Simulation summary

Task: estimate the r²SCAN+rVV10 result for a-Ge5S48Te47 (remark: a learned potential made the glass; this method failed its lab check; its conductivities tend to be low).
Answer: Allen-Feldman thermal conductivity (100 K) 0.136 W/(m K), Allen-Feldman thermal conductivity (150 K) 0.144 W/(m K), Allen-Feldman thermal conductivity (200 K) 0.147 W/(m K), Allen-Feldman thermal conductivity (250 K) 0.148 W/(m K), Allen-Feldman thermal conductivity (400 K) 0.150 W/(m K) and Allen-Feldman thermal conductivity (500 K) 0.151 W/(m K)

Q: What does r²SCAN+rVV10 give for a-Zn0.46In0.32Ga0.22O1.27 (remark: a learned potential made the glass; this method failed its lab check; its conductivities tend to be low)?
A: The Allen-Feldman thermal conductivity (100 K) is 0.450 W/(m K), the Allen-Feldman thermal conductivity (150 K) is 0.581 W/(m K), the Allen-Feldman thermal conductivity (200 K) is 0.668 W/(m K), the Allen-Feldman thermal conductivity (250 K) is 0.727 W/(m K), the Allen-Feldman thermal conductivity (400 K) is 0.816 W/(m K) and the Allen-Feldman thermal conductivity (500 K) is 0.842 W/(m K).

Q: What does r²SCAN+rVV10 give for a-Zr0.7Pb0.3O1.7 (remark: a learned potential made the glass; this method failed its lab check; its conductivities tend to be low)?
A: The Allen-Feldman thermal conductivity (100 K) is 0.346 W/(m K), the Allen-Feldman thermal conductivity (150 K) is 0.490 W/(m K), the Allen-Feldman thermal conductivity (200 K) is 0.593 W/(m K), the Allen-Feldman thermal conductivity (250 K) is 0.664 W/(m K), the Allen-Feldman thermal conductivity (400 K) is 0.772 W/(m K) and the Allen-Feldman thermal conductivity (500 K) is 0.803 W/(m K).

Q: What does r²SCAN+rVV10 give for a-Ga0.5Zn0.27In0.23O1.365 (remark: a learned potential made the glass; this method failed its lab check; its conductivities tend to be low)?
A: The Allen-Feldman thermal conductivity (100 K) is 0.461 W/(m K), the Allen-Feldman thermal conductivity (150 K) is 0.601 W/(m K), the Allen-Feldman thermal conductivity (200 K) is 0.695 W/(m K), the Allen-Feldman thermal conductivity (250 K) is 0.759 W/(m K), the Allen-Feldman thermal conductivity (400 K) is 0.858 W/(m K) and the Allen-Feldman thermal conductivity (500 K) is 0.888 W/(m K).

Q: What does r²SCAN+rVV10 give for a-Hf0.56Nb0.44O2.22 (remark: a learned potential made the glass; this method failed its lab check; its conductivities tend to be low)?
A: The Allen-Feldman thermal conductivity (100 K) is 0.379 W/(m K), the Allen-Feldman thermal conductivity (150 K) is 0.518 W/(m K), the Allen-Feldman thermal conductivity (200 K) is 0.623 W/(m K), the Allen-Feldman thermal conductivity (250 K) is 0.701 W/(m K), the Allen-Feldman thermal conductivity (400 K) is 0.835 W/(m K) and the Allen-Feldman thermal conductivity (500 K) is 0.879 W/(m K).

Task: estimate the r²SCAN+rVV10 result for a-Zr0.5Ti0.39Nb0.11O2.055 (remark: a learned potential made the glass; this method failed its lab check; its conductivities tend to be low).
Answer: Allen-Feldman thermal conductivity (100 K) 0.480 W/(m K), Allen-Feldman thermal conductivity (150 K) 0.697 W/(m K), Allen-Feldman thermal conductivity (200 K) 0.856 W/(m K), Allen-Feldman thermal conductivity (250 K) 0.969 W/(m K), Allen-Feldman thermal conductivity (400 K) 1.15 W/(m K) and Allen-Feldman thermal conductivity (500 K) 1.21 W/(m K)

Task: estimate the r²SCAN+rVV10 result for a-As31Ge28Se25Te16 (remark: a learned potential made the glass; this method failed its lab check; its conductivities tend to be low).
Answer: Allen-Feldman thermal conductivity (600 K) 0.152 W/(m K)

Task: estimate the r²SCAN+rVV10 result for a-Ti0.61Ge0.22Nb0.17O2.085 (remark: a learned potential made the glass; this method failed its lab check; its conductivities tend to be low).
Answer: Allen-Feldman thermal conductivity (100 K) 0.462 W/(m K), Allen-Feldman thermal conductivity (150 K) 0.651 W/(m K), Allen-Feldman thermal conductivity (200 K) 0.787 W/(m K), Allen-Feldman thermal conductivity (250 K) 0.886 W/(m K), Allen-Feldman thermal conductivity (400 K) 1.05 W/(m K) and Allen-Feldman thermal conductivity (500 K) 1.11 W/(m K)